Calculated properties

* amorphous Si3N4 with 4.3 NH2 and 4.3 NH per nm², reaction NH2* + APTES → C9H22NO3Si* + NH3 (APTES = (3-aminopropyl)triethoxysilane), 1.16 nm² cell, gas at 10 Pa: transition-state theory on ωB97M-V//r2SCAN+rVV10 (remark: r2SCAN+rVV10 missed its lab check on sticking probabilities; crowded by its periodic images; its edge-sharing tetrahedra may be unusually reactive; one patch of a glass that a learned potential made; the slab has a lower form; with estimated vibrations) log10 of the net rate per site in s⁻¹, ignoring competing reactions (150 °C) -7.7, log10 of the net rate per site in s⁻¹, ignoring competing reactions (250 °C) -6.8, log10 of the net rate per site in s⁻¹, ignoring competing reactions (350 °C) -6.1, log10 of the net rate per site in s⁻¹, ignoring competing reactions (450 °C) -5.6
* a-SiO$_{2}$ with a surface OH coverage of 4.1 per nm², reaction C6H4N3* + H2 → benzotriazole + H* at a full inhibitor layer of benzotriazole (bound by benzotriazole + OH* → C6H4N3* + H2O; 2.1 per nm²), 1.45 nm² surface unit cell, gas-phase pressure of 10 Pa: transition-state theory on optB88-vdW//r2SCAN+rVV10 (remark: r2SCAN+rVV10 missed its lab check on layers' densities and losses; one patch of a glass that a learned potential made; the slab has a lower form) log10 of the net rate per site in s⁻¹, ignoring competing reactions (150 °C) -17.1, log10 of the net rate per site in s⁻¹, ignoring competing reactions (250 °C) -13.4, log10 of the net rate per site in s⁻¹, ignoring competing reactions (350 °C) -10.8, log10 of the net rate per site in s⁻¹, ignoring competing reactions (450 °C) -9.0
* bare Ru(0001), reaction [C2H3O2]* + Hf(NMe2)4 → NMe2* + [C2H3O2]Hf(NMe2)3* (Hf(NMe2)4 = tetrakis(dimethylamido)hafnium) at a full inhibitor layer of acetic acid (bound by AcOH → C2H3O2* + ½ H2; 7.6 per nm²), 1.57 nm² cell, gas at 10 Pa: transition-state theory on rev-vdW-DF2//r2SCAN+rVV10 (remark: not checked against measurements; from a constrained structure, not a true saddle; its electronic state is in doubt; the final products' energy is unknown; with estimated vibrations) log10 of the net rate per site in s⁻¹, ignoring competing reactions (150 °C) -62.7, log10 of the net rate per site in s⁻¹, ignoring competing reactions (250 °C) -52.0, log10 of the net rate per site in s⁻¹, ignoring competing reactions (350 °C) -44.7
* a-Ta$_{2}$O$_{5}$ with a surface OH coverage of 4.7 per nm², reaction O-H* + Mo(NMe2)4 → O-Mo(NMe2)3* + HNMe2 (with further changes of bonds; Mo(NMe2)4 = tetrakis(dimethylamido)molybdenum), 1.27 nm² surface unit cell, gas-phase pressure of 10 Pa: transition-state theory on r2SCAN+rVV10 (remark: this method missed its lab check on sticking probabilities; a spin crossing wasn't calculated; one patch of a glass that a learned potential made; other bonds change too; the path was followed in a higher electronic state; the slab has a lower form; with estimated vibrations) log10 of the net rate per site in s⁻¹, ignoring competing reactions (150 °C) 4.2, log10 of the net rate per site in s⁻¹, ignoring competing reactions (250 °C) 4.0, log10 of the net rate per site in s⁻¹, ignoring competing reactions (350 °C) 3.5, log10 of the net rate per site in s⁻¹, ignoring competing reactions (450 °C) 2.9
* bare tungsten(110), reaction C4H10O3P* + H2O → BuPO3H2 + OH* at a full inhibitor layer of butylphosphonic acid (bound by BuPO3H2 → PC4H10O3* + ½ H2; 5.4 per nm²), 1.48 nm² surface unit cell, gas-phase pressure of 10 Pa: transition-state theory on rev-vdW-DF2//r2SCAN+rVV10 (remark: r2SCAN+rVV10 missed its lab check on layers' densities and losses; other bonds change too; the loss may only thin the layer) log10 of the net rate per site in s⁻¹, ignoring competing reactions (150 °C) -11.4, log10 of the net rate per site in s⁻¹, ignoring competing reactions (250 °C) -9.3, log10 of the net rate per site in s⁻¹, ignoring competing reactions (350 °C) -7.8, log10 of the net rate per site in s⁻¹, ignoring competing reactions (450 °C) -6.7
* amorphous Al2O3 with 7.2 OH per nm², reaction [C6H5N]H* + AlMe2(OiPr) → [C6H5N]AlMe(OiPr)* + CH4 (AlMe2(OiPr) = isopropoxodimethylaluminium) at a full inhibitor layer of aniline (bound by aniline + OH* → C6H6N* + H2O; 4.5 per nm²), less one molecule per cell,, 1.11 nm² cell, gas at 10 Pa: transition-state theory on r2SCAN+rVV10 (remark: not checked against measurements; one patch of a glass that a learned potential made; the slab has a lower form; with estimated vibrations) log10 of the net rate per site in s⁻¹, ignoring competing reactions (150 °C) -5.8, log10 of the net rate per site in s⁻¹, ignoring competing reactions (250 °C) -5.8, log10 of the net rate per site in s⁻¹, ignoring competing reactions (350 °C) -5.8
* a-HfO$_{2}$ with a surface OH coverage of 6.7 per nm², reaction Hf(NEtMe)4 → HfC12H32N4(H)* (in which the surface's O-H bond parts, with what it took from the surface in brackets; Hf(NEtMe)4 = tetrakis(ethylmethylamido)hafnium) at a full inhibitor layer of (dimethylamino)trimethylsilane (bound by SiMe3(NMe2) + H* → SiC3H9* + C2H7N; 2.5 per nm²), less one molecule per cell,, 1.19 nm² surface unit cell, gas-phase pressure of 10 Pa: transition-state theory on r2SCAN+rVV10 (remark: not checked against measurements; a product has no bond to the surface, and might desorb; crowded by its periodic images; one patch of a glass that a learned potential made; the product can fall back, so it assumes a further step that takes 1 s; with estimated vibrations) log10 of the net rate per site in s⁻¹, ignoring competing reactions (150 °C) -8.4, log10 of the net rate per site in s⁻¹, ignoring competing reactions (250 °C) -10.7, log10 of the net rate per site in s⁻¹, ignoring competing reactions (350 °C) -12.2
* clean TiN(100), reaction WOCl4 → WOCl3* + Cl*, 1.16 nm² surface unit cell, gas-phase pressure of 10 Pa: transition-state theory on r2SCAN+rVV10 (remark: this method missed its lab check on sticking probabilities; the product can fall back, so it assumes a further step that takes 1 s) log10 of the net rate per site in s⁻¹, ignoring competing reactions (150 °C) 1.1, log10 of the net rate per site in s⁻¹, ignoring competing reactions (250 °C) 0.9, log10 of the net rate per site in s⁻¹, ignoring competing reactions (350 °C) 0.8, log10 of the net rate per site in s⁻¹, ignoring competing reactions (450 °C) 0.7
* bare molybdenum(110), reaction [CH2O]* + Mo(cht)(CO)3 → [CH2O]Mo(cht)(CO)2* + CO (Mo(cht)(CO)3 = tricarbonyl(cycloheptatriene)molybdenum) at a full inhibitor layer of trimethoxy(propyl)silane (bound by Si(nPr)(OMe)3 → SiC5H13O2* + CH2O* + ½ H2; 2.0 per nm²), 1.54 nm² surface unit cell, gas-phase pressure of 10 Pa: transition-state theory on r2SCAN+rVV10 (remark: not checked against measurements; a spectator ligand has slipped on or left its metal; no saddle was found; the products lie above the transition state; with estimated vibrations) log10 of the net rate per site in s⁻¹, ignoring competing reactions (150 °C) -28.4, log10 of the net rate per site in s⁻¹, ignoring competing reactions (250 °C) -22.9, log10 of the net rate per site in s⁻¹, ignoring competing reactions (350 °C) -19.1
* Cu$_{2}$O(100) with a bridging OH density of 5.6 nm⁻², as a model of the native oxide on Cu, reaction O-H* + HfCl4 → O-HfCl3* + HCl at a full inhibitor layer of butanethiol (bound by BuSH + OH* → C4H9S* + H2O; 5.6 per nm²), less one molecule per cell,, 1.43 nm² surface unit cell, gas-phase pressure of 10 Pa: transition-state theory on HSE06-D3(BJ)//r2SCAN+rVV10 (remark: not checked against measurements; with estimated vibrations) log10 of the net rate per site in s⁻¹, ignoring competing reactions (150 °C) -4.6, log10 of the net rate per site in s⁻¹, ignoring competing reactions (250 °C) -3.8, log10 of the net rate per site in s⁻¹, ignoring competing reactions (350 °C) -3.3
* bare Cu(111), reaction HfCl4 → HfCl3* + Cl* at a full inhibitor layer of butylphosphonic acid (bound by BuPO3H2 → PC4H10O3* + ½ H2; 5.4 per nm²), 1.48 nm² cell, gas at 10 Pa: transition-state theory on r2SCAN+rVV10 (remark: not checked against measurements; from a constrained structure, not a true saddle; the final products' energy is unknown; the inhibitors move aside, over an unknown barrier; the top may be a constrained point on the way into the layer; with estimated vibrations) log10 of the net rate per site in s⁻¹, ignoring competing reactions (150 °C) -30.6, log10 of the net rate per site in s⁻¹, ignoring competing reactions (250 °C) -24.6, log10 of the net rate per site in s⁻¹, ignoring competing reactions (350 °C) -20.6
* bare cobalt(0001), reaction Ru(EtCp)2 → C14H17Ru* + H* (by C-H scission; Ru(EtCp)2 = bis(ethylcyclopentadienyl)ruthenium) at a full inhibitor layer of aniline (bound by aniline → C6H6N* + ½ H2; 2.0 per nm²), less one molecule per cell,, 1.47 nm² surface unit cell, gas-phase pressure of 10 Pa: transition-state theory on optB88-vdW//r2SCAN+rVV10 (remark: not checked against measurements; an unconfirmed saddle; assumes that the H is carried off; with estimated vibrations) log10 of the net rate per site in s⁻¹, ignoring competing reactions (150 °C) 4.2, log10 of the net rate per site in s⁻¹, ignoring competing reactions (250 °C) 4.1, log10 of the net rate per site in s⁻¹, ignoring competing reactions (350 °C) 4.0